We ran r2SCAN+rVV10 on AsBiTe2Y4 [P2/m, #10] and found that its DOS at the Fermi level is 0.41 per eV per atom.

We ran DFT (r2SCAN) on Al5IrZr [P4/mmm, #123] and found that its DOS at the Fermi level is 0.31 per eV per atom.

When CaPd4P3 [P4/mmm] is calculated with DFT (r2SCAN), the DOS at the Fermi level is 0.50 per eV per atom.

When Ca3Ga2Rh7 [R-3m, #166] is calculated with DFT (r2SCAN), the DOS at the Fermi level is 0.37 per eV per atom.

We ran DFT (r2SCAN) on Hf3AuN [Cmcm] and found that its DOS at the Fermi level is 0.53 per eV per atom.

We ran DFT (r2SCAN) on Al3La2MgNi2 [Cm, #8] and found that its DOS at the Fermi level is 0.77 per eV per atom.

When CaInLaMg [F-43m, #216] is calculated with DFT (r2SCAN), the DOS at the Fermi level is 0.41 per eV per atom.

We ran DFT (r2SCAN) on BrCu6O8Tl [Fm-3m, #225] and found that its DOS at the Fermi level is 0.15 per eV per atom.

We ran DFT (r2SCAN) on Ag2NSr6 [P21/c, #14] and found that its DOS at the Fermi level is 0.59 per eV per atom.

We ran DFT (r2SCAN) on AlSe8Ti4 [F-43m, #216] and found that its DOS at the Fermi level is 0.18 per eV per atom.

When La2HfCo9 [R-3m] is calculated with DFT (r2SCAN), the DOS at the Fermi level is 0.93 per eV per atom.

When Y2Ni4ZnGa3 [P-4m2] is calculated with DFT (r2SCAN), the DOS at the Fermi level is 0.62 per eV per atom.